Simulation summary

PET-OMat-S (machine-learned potential) predicts that hexagonal YCdSi (space group No. 189) has a volume of 22 Å³/atom.

PBEsol predicts that ZrCoAs (space group F-43m) has a volume of 16 Å³/atom.